DFT results

W on the Al site in CuAu-I GaAlAs<sub>2</sub> (ordered alloy) was studied in DD-RSH-CAM (remark: spin-orbit coupling matters here, and is left out; less sure for a partly filled d or f shell), where its charge-state transition level (1+/0) referenced to the VBM equals 1.18 eV, its charge-state transition level (1+/0) under the CBM equals 0.85 eV, its charge-state transition level (0/1−) referenced to the VBM equals 1.72 eV and its charge-state transition level (0/1−) under the CBM equals 0.31 eV.
CF<sub>3</sub>C(O)O adsorbed on the Ir(211) surface was studied in rev-vdW-DF2, where its net Bader charge of the adsorbate equals -0.55 e, its ΔWF on adsorption, 1.09 nm² per adsorbate equals 0.21 eV and its highest-frequency harmonic mode of the adsorbate equals 1521 cm^-1.
Within HSE06, wurtzite-phase GaN in which 4.17% vacancies on the cation sublattice are compensated by 4.17% vacancies on the nitrogen sublattice (no external stress, supercell composition Ga<sub>46</sub>N<sub>46</sub>, one polar domain) (remark: not checked against measurements) is found to have a piezoelectric stress constant e33 of 0.56 C m⁻², a piezoelectric stress constant e31 of -0.75 C m⁻², a piezoelectric stress constant e15 of -0.27 C m⁻² and an e31,f piezoelectric coefficient of a substrate-clamped film of -0.89 C m⁻².
Mo(CO)6 adsorbed on a full inhibitor layer of 1,3-dimethylimidazol-2-ylidene (bound by IMe → C5H7N2* + ½ H2; 2.6 per nm²) on clean (110) facet of Mo (supercell area 1.54 nm², p<sub>gas</sub> = 10 Pa) was studied in transition-state theory on optB88-vdW//r²SCAN+rVV10 (remark: not checked against measurements; the adsorbed precursor has a lower state, perhaps behind a barrier; with estimated vibrations), where its log₁₀ of the equilibrium fractional surface coverage of the undissociated molecule at 250 °C, reactions excluded equals -6.8.
regular Si-O bond near the a-SiO<sub>2</sub>/a-InGaZnO<sub>4</sub> interface (0.1 Å into the amorphous InGaZnO4 from interface 2, total charge 0, reaction: Si-O + H2 → Si-H + H-O) was studied in r2SCAN (remark: one path at one site in one model; an end point may not be fully relaxed; the path dips below its end; the products have a lower arrangement; not checked against measurements), where its energy of the reaction-path end point relative to the neutral site and H<sub>2</sub> at infinite separation equals 1.54 eV.
Within rev-vdW-DF2//r²SCAN+rVV10, the reaction HfCp(OMe)3 → C8H13HfO3* + H* (by C-H scission; HfCp(OMe)3 = (cyclopentadienyl)trimethoxohafnium) at a full inhibitor layer of acetic acid (bound by AcOH → C2H3O2* + ½ H2; 7.6 per nm²), less one molecule per cell, on clean (0001) facet of Ru (supercell area of 1.57 nm²) (remark: not checked against measurements) is found to have an energy of the transition state with respect to the separated reactants of 1.05 eV, an activation barrier from the adsorbed state of 1.69 eV, an increase in TS energy caused by the inhibitor, relative to the uninhibited surface, each at its best site of 2.88 eV and a reaction energy with the products still adsorbed, referenced to the separated reactants of 0.76 eV.
Within LAK on r²SCAN geometries, InAs (F-43m) with Mg replacing 1.56% of the In atoms (2.8×10²⁰ cm⁻³) (neutral dopant repeated periodically, cell clamped at the dopant-free r2SCAN+rVV10 lattice, SO coupling ignored) (remark: the same calculation in HSE06 missed its lab check) is found to have a Burstein–Moss shift of the undoped host at the same hole concentration in the rigid-band approximation of 0.239 eV, an optical m* (undoped host, RBA, same hole density p) of 0.482 m_0 and a ħω_p (unscreened, undoped host in the RBA, equal hole density) of 0.891 eV.
A C atom (in C2H5Zn; bonded to 3 H and C) of the adsorbed product of the step O-SiMe3* + ZnEt2 → O-ZnEt* + SiMe3Et (earlier: SiMe3(NMe2) binds at O-H and loses NMe2 as HNMe2) on hydroxylated α-cristobalite SiO<sub>2</sub>(101) (single silanols, 4.9 OH/nm²) (surface coverage 0.61 nm⁻²) was studied in r²SCAN+rVV10 (remark: the product may have lower forms), where its length of the C–H bond equals 1.09 Å, its carbon–carbon bond length equals 1.53 Å and its z coordinate relative to the highest non-hydrogen atom of the slab without adsorbate equals 1.4 Å.
an interstitial N2 molecule in amorphous In-Ga-Zn oxide (In:Ga:Zn = 2:1:2) (Fermi level at the conduction band minimum, against N2 gas) was studied in r2SCAN (remark: a learned potential made the glass; not checked against measurements; without dispersion), where its σ(E<sub>f</sub>) across void-adjacent sites for q = 0 equals 0.47 eV.
an isolated Co⁰–Hf⁰ atom pair (spin-polarized (unrestricted), lowest state found) was studied in scalar-relativistic r²SCAN, where its mean-square total spin ⟨S²⟩ at a distance of 1.3 Å equals 0.76, its mean-square total spin ⟨S²⟩ at a distance of 1.4 Å equals 0.76, its mean-square total spin ⟨S²⟩ at a distance of 1.5 Å equals 0.76, its mean-square total spin ⟨S²⟩ at a distance of 1.6 Å equals 0.76, its mean-square total spin ⟨S²⟩ at a distance of 1.8 Å equals 0.77 and its mean-square total spin ⟨S²⟩ at a distance of 2 Å equals 0.98.
The reaction SiH3(NSi2H6) → SiH2(NSi2H6)* + H* on pristine TiN(100) (supercell area 1.16 nm², p<sub>gas</sub> = 10 Pa) was studied in transition-state theory on rev-vdW-DF2//r²SCAN+rVV10 (remark: this method missed its lab check on sticking probabilities; with estimated vibrations), where its Arrhenius activation energy of the surface reaction starting from the adsorbed state at 250 °C equals 0.97 eV, its common logarithm of the forward reaction rate coefficient (per second, from the adsorbed state) at 250 °C equals 4.3, its log10 of the reverse rate constant in s⁻¹ at 250 °C equals 9.6 and its log10 γ (γ = reaction probability per collision) at 250 °C equals -2.0.
an isolated pair of neutral Be and Xe atoms (lowest electronic state found, head-on collision, by centre-of-mass energy) was studied in scalar-relativistic r²SCAN (remark: not checked against measurements), where its minimum approach distance at an energy of 1 eV equals 2.389 Å, its minimum approach distance at an energy of 3 eV equals 1.938 Å, its minimum approach distance at an energy of 10 eV equals 1.528 Å, its minimum approach distance at an energy of 30 eV equals 1.204 Å, its minimum approach distance at an energy of 100 eV equals 0.857 Å and its minimum approach distance at an energy of 300 eV equals 0.605 Å.
the gas-phase dissociation BHEt → BEt + H was studied in PBE0-D3(BJ)//ωB97X-D3(BJ) (remark: not checked against measurements), where its BDE at 0 K equals 3.37 eV.
the α-PbO<sub>2</sub>-type polymorph of TiO<sub>2</sub> with 2 substitutional Al (Ti site) and 1 O vacancy per 16 TiO<sub>2</sub> units (a single unstressed quasi-random cell) was studied in r²SCAN+rVV10 (remark: this method missed its lab check; these methods wrongly put other TiO2 phases below rutile; the α-PbO2-type cell's phonons weren't tested), where its total energy with respect to the rutile phase equals 19.9 meV per formula unit.
Within RPBE, Al-site Cl at the commensurate Al<sub>3</sub>Sc(111)/TiN(111) heterointerface, Ti-terminated on the TiN side (1 solute per 0.87 nm², 1:4 surface unit cell match, twist angle 0°, TiN strain -3.4% and -3.4%) (remark: the same calculation in r2SCAN missed its lab check; an idealized interface, with no sites tried inside the TiN; the conductor would break within itself first) is found to have a Rice-Wang embrittlement energy per solute atom, signed negative for embrittlers and positive for cohesion enhancers, solute ending up on the TiN fracture surface of -3.35 eV.
An O atom (bonded to 1 In, 1 Ga and 2 Zn; 3.63 Å from the defect) at an O vacancy (charge 0; the missing O was bonded to 2 In and 1 Ga; nearest metals Ga at 1.1 Å, In at 2.0 Å, In at 3.0 Å, Zn at 3.2 Å and In at 3.6 Å) in amorphous InGaZnO<sub>4</sub> cooled from the melt at 270 K/ps was studied in r2SCAN (remark: not checked against measurements; a learned potential made the glass; includes a lasting rearrangement of the glass; with the core hole its sign may differ), where its initial-state O 1s core-level shift (CLS) from the mean O binding energy in the defect-free film equals 0.38 eV and its O 1s binding energy shift without final-state effects, relative to the same atom in the absence of the defect equals -0.47 eV.